Computed values

1. Ta3NbN5 (Cm): MS1 (remark: doubtful: it includes the strain energy of another functional's geometry) enthalpy of mixing ΔH_mix from the I4/m end members Ta4N5 and Nb4N5 -8.238 meV atom⁻¹